Computed values

| crystal | space group | case | theory | result | experiment |
|---|---|---|---|---|---|
| InS | R3m | - | HSEsol | calculated energy gap 1.56 eV | InS (β, orthorhombic, Pnnm): band gap = 2.07 eV (indirect) |
| TaGaAl₂ | No. 139 | - | r²SCAN | near-Fermi-level density of states (DOS, window half-width ≈ 0.2 eV) 0.121 states/eV per atom; unscreened plasma energy averaged over polarisation directions 2.260 eV; bare in-plane plasma frequency ω_p,ab 2.413 eV; intraband plasma frequency ω_p (E ∥ c) 1.919 eV; (ρλ)_avg over directions 57.96 10⁻¹⁶ Ω m²; in-plane ρλ product 55.41 10⁻¹⁶ Ω m² | - |
| MgNbVO₂F₈ | No. 8 | - | DD-PBE0 | calculated E_g (direct) 7.623 eV | - |
| RuCu₈ | No. 139 | at 3 gigapascals | r²SCAN | calculated energy gap 0.00 eV | - |
| ordered Mg₀.₅Zn₀.₅O | No. 160 | at 10 gigapascals | r²SCAN | calculated energy gap 2.38 eV | Mg0.5Zn0.5O (alloy): band gap = 4.5 eV (film, metastable solid solution) |
| NaAg₂ScCl₆ | No. 148 | - | DFT-LDA | cell volume per atom 22.1 Å³/atom | - |
| Hf₄SnPbAs₆ | No. 121 | - | GGA-PBEsol | cell volume per atom 20.0 Å³/atom | - |
| SnO2 | P21 | - | HSE06+BSE | lowest direct exciton binding energy 1.038 eV; lowest bright exciton energy 2.776 eV; BSE refractive index at 589 nm 1.992 | SnO2 (P42/mnm): refractive index = 1.997 (at 589 nm); SnO2 (rutile, P42/mnm): exciton binding energy = 0.033 eV (single crystal, 1.3 K, Rydberg of series n = 2 to 5, exciton absorption series) |
| Ga₄As₂BiP | No. 82 | ε_biax = +1.6% in the (110) plane | HSE12s | calculated E_g (direct) 0.486 eV; strain energy 5.682 meV atom⁻¹; ⟨σ_∥⟩ (tension positive) 2.316 GPa | - |
| SrPbP | P4/nmm | - | MACE-MPA-0 (machine-learned potential) | lowest Γ-point phonon frequency excluding acoustic modes (imaginary reported as negative) 28.69 cm-1 | - |
| SrMgSb | No. 139 | at 4 gigapascals | HSEsol | calculated energy gap 0.00 eV | - |
| La₄Pt₂Cu₅Ag | No. 42 | - | GGA-PBEsol | transverse sound velocity v_t of the polycrystalline aggregate 1.345 km s⁻¹; θ_D from elastic constants 164.6 K | - |